{"compound": "TbMg(110) with a Cu(110) overlayer, fit 2", "method": "r²SCAN+rVV10", "ideal work of separation [J m⁻²]": 2.81, "minimum interfacial distance [angstrom]": 2.49, "work function difference (Cu minus TbMg) [eV]": 0.808}
{"compound": "BiTeBr/antimonene vdW heterojunction", "method": "HSE06 with r²SCAN's spin-orbit shift", "remark": "unreliable, as it has next to no gap", "calculated bandgap of antimonene [eV]": 1.47, "calculated bandgap of BiTeBr [eV]": 1.41}
{"compound": "CaS(100) with a ZnSe(100) overlayer", "method": "r²SCAN+rVV10", "ideal work of separation [J m⁻²]": 0.809, "minimum interfacial distance [angstrom]": 2.38, "interface dipole potential [eV]": 1.30}
{"compound": "CaSe(100) with a TiGe2(010) overlayer, fit 2", "method": "r²SCAN+rVV10", "minimum interfacial distance [angstrom]": 2.79, "interface dipole potential [eV]": 1.47}
{"compound": "tetragonal GeO2(110) contacted by Ni3C(01-12), fit 2", "method": "r²SCAN+rVV10 with HSE06 band edges", "remark": "this method failed a lab check: a barrier's change between two metals on one substrate", "Schottky barrier height for electrons [eV]": 0.536, "Schottky barrier height for holes [eV]": 3.21}
{"compound": "GaSb0.625As0.375/In0.125Al0.75Ga0.125As heterostructure, pseudomorphic on InP(001)", "method": "HSE06 + spin-orbit coupling", "conduction-band offset (In0.125Al0.75Ga0.125As minus GaSb0.625As0.375) [eV]": 0.207, "valence-band offset (GaSb0.625As0.375 minus In0.125Al0.75Ga0.125As) [eV]": 0.805, "calculated bandgap of GaSb0.625As0.375 [eV]": 0.648, "calculated bandgap of In0.125Al0.75Ga0.125As [eV]": 1.66}
{"compound": "ZrO2(−111) (baddeleyite type) covered by Ir(001)", "method": "r²SCAN+rVV10", "interface distance d_int [angstrom]": 1.53}
{"compound": "KF(100)/Cu3TaS4(110) junction, fit 2", "method": "r²SCAN+rVV10 with HSE06 band edges", "valence-band offset (KF minus Cu3TaS4) [eV]": -4.14, "conduction-band offset (KF minus Cu3TaS4) [eV]": 1.41}
{"compound": "SnS2(0001)/Ca2SnO4(010) junction", "method": "r²SCAN+rVV10 with HSE06 band edges", "valence-band offset (SnS2 minus Ca2SnO4) [eV]": -0.287, "conduction-band offset (SnS2 minus Ca2SnO4) [eV]": -2.48}
{"compound": "NiCl2(0001) contacted by Ti(0001)", "method": "r²SCAN+rVV10 with HSE06 band edges", "remark": "this method failed a lab check: a barrier's change between two metals on one substrate", "Schottky barrier height for electrons [eV]": 1.17, "Schottky barrier height for holes [eV]": 3.06}
{"compound": "Ba2BN2F", "space_group": "Pnma, orthorhombic", "method": "r2SCAN", "G [GPa]": 16, "elastic modulus [GPa]": 44}
{"compound": "ZrO2(210) (polar orthorhombic hafnia type) covered by Ni(001)", "method": "r²SCAN+rVV10", "remark": "this method failed a lab check: a work of adhesion's change between two substrates", "ideal work of separation [J m⁻²]": 1.73, "work of adhesion (capped at twice the metal surface energy) [J m⁻²]": 1.73, "equilibrium wetting angle θeq [degrees]": 114, "lab value": "Ni on ZrO2: work of adhesion = 0.9 J/m² (liquid metal)"}